Calculated properties

hybrid DFT (HSE06) gives karrooite (MgTi2O5) a calculated min. direct gap of 4.58 eV, a density ρ of 3.68 g/cm^3 and a decomposition energy (negative if stable) of -9 meV atom⁻¹. Measurements on MgTi2O5 (Cmcm) find a band gap of 3.6 eV (298 K) and a density of 3.66 g/cm³.
DFT (r2SCAN) predicts that HfO2 (Pbca) has a density ρ of 10.09 g/cm^3, a decomposition energy (negative if stable) of 10 meV atom⁻¹ and a cohesive energy of 7.81 eV/atom. When HfO2 (monoclinic, P21/c) is measured, the cohesive energy is 7.6959 eV per atom (0 K). When HfO2 (phase not stated) is measured, the density is 10.2 g/cm³.
DFT (r2SCAN) predicts that AuInS2 (R-3m) has an enthalpy of formation of -0.28 eV/atom.
r2SCAN, for the best-conducting or the mean polarisation gives MgZr3N4 (Pm-3m) (wavelength: 633, thickness: 10) a first plasmon energy E_p (best-conducting or mean polarisation) of 2.51 eV.
the study of doping limits (r2SCAN+rVV10, against HSE06's band edges) gives GaSbO4 (I4_1md) a p-type Fermi level limit above E_v of 1.61 eV and an n-type Fermi-level limit below E_C of -0.67 eV.
DFT (r2SCAN) predicts that the (110) surface of MgAl2O4 (I41/amd) (remark: may be polar) has a surface energy of 1.64 J/m^2. Measurements on MgAl2O4 (spinel, Fd-3m) find a mean surface energy of 1.8 J/m² (surface enthalpy, average over faces, derived indirectly, oxide melt solution calorimetry).
DFT (r2SCAN) gives a (11-2) slab of Co5Ga (C2/m) a surface energy of 1.97 J/m^2.
r2SCAN+rVV10 gives KBa4C12H8 (P3m1) a bulk modulus of 72 GPa.